Simulation summary

1. Ga3AsS2 (Immm): SevenNet-0 (machine-learned potential) (remark: doubtful: it relaxed to a cell whose proportions differ from the given one's by over 8%; without LO-TO splitting) ω_max(Γ) 240 cm-1
2. tetragonal MgCeSn (I4/mmm, #139), biaxially strained by +2% in the (100) plane: PBEsol (remark: without LO-TO splitting) ω_max(Γ) 238 cm-1